Within DFT (PBEsol), Zr3O (P6_322, hexagonal) (-1% uniaxial strain parallel to [11-20]) is found to have a near-Fermi-level density of states (DOS, window half-width ≈ 0.2 eV) of 0.705 states/eV per atom, a strain-induced change in total energy of 0.804 meV per atom and a uniaxial stress σ (positive in tension) of -1.377 GPa.
Within DFT (PBEsol), Zn4HfLa2Ca (R-3m, rhombohedral) (+2% uniaxial strain parallel to [0001]) is found to have a near-Fermi-level density of states (DOS, window half-width ≈ 0.2 eV) of 0.964 states/eV per atom, a strain-induced change in total energy of 2.061 meV per atom and a uniaxial stress σ (positive in tension) of 1.507 GPa.
Within SCAN, SnHf2Ca2Cl5 (Immm, orthorhombic) is found to have a near-Fermi-level density of states (DOS, window half-width ≈ 0.2 eV) of 0.283 states/eV per atom.
RuK2Cl3Br3 (R3m, rhombohedral) was studied in DFT-LDA, where its near-Fermi-level density of states (DOS, window half-width ≈ 0.2 eV) equals 0.630 states/eV per atom, its spin polarization near the Fermi level equals -98.95 % and its largest atomic spin magnetic moment equals 1.367 Bohr magnetons.